Simulation summary

According to LAK on r2SCAN geometries, an O atom (bonded to 2 In and 1 Ga; 3.83 Å from the defect) at interstitial H (charge +1; as a hydroxyl; nearest metals Ga at 2.4 Å, Zn at 2.6 Å, Ga at 3.2 Å, In at 3.2 Å and Ga at 3.4 Å) in reduced-density amorphous InGaZnO4 (ρ = 4.75 g cm⁻³) (remark: such values missed their lab check; a learned potential made the glass; includes a lasting rearrangement of the glass) has an electric quadrupole coupling constant C_Q of the O-17 nucleus of 3.51 MHz.
At the B2GP-PLYP-D3(BJ)//ωB97X-D3(BJ) level, gaseous NiCl2(py) (name: dichloro(pyridine)nickel) (remark: not checked against measurements; a ground state's spin is unsure) shows an AIE of 9.49 eV.
At the CCSD(T)//PBE0-D3(BJ) level, the gas-phase reaction AlF3(AsH3) → AlF3 + AsH3 shows a BDE_298 of 63.4 kJ mol⁻¹.
According to DFT (r2SCAN), V_O defect in the interface region of a-HfO2 on a-InGaZn4O7 (mixed Ga/In/Zn coordination (1/1/2), 1.8 Å inside a-InGaZn4O7 from interface 1) (remark: one site in one model; one charge is only metastable; the glass itself may hold the carrier; not converged with the cell's size; a lower structure may be missing; the same calculation in HSE06 missed its lab check) has a thermodynamic charge-state transition energy (+2/0) measured from the valence band top of amorphous InGaZn4O7 of 2.11 eV.